Calculated properties

LaPb6O7Br in Cmcm by DFT-HSE06 => calculated band gap 2.69 eV
InAu8Ca3 in R3m by DFT-r2SCAN => plasma frequency 3.52 eV, Fermi velocity v_F (rms) 4.86 ×10⁵ m/s, λ × ρ_0 21.0 ×10⁻¹⁶ Ω m², smallest principal plasma frequency 3.35 eV, plasma frequency along the direction where it is highest 3.85 eV, ρλ product along the best axis 17.8 ×10⁻¹⁶ Ω m²
Sc2BiN in P4/nmm by DFT-r2SCAN => mean imaginary part of the interband dielectric function from 800 to 2500 nm 18
Mo2FeAgO8 in C2/c by r2SCAN+U => electron effective mass m_n* (density of states) 7.7 mₑ, effective density of states for electrons at T = 300 K 5.4e+20 per cm³, separation between the lowest conduction band and the next one of the same spin 0.00 eV, m_h* 26 mₑ, hole DOS effective mass 13 mₑ, effective valence band density of states (300 K) 1.2e+21 per cm³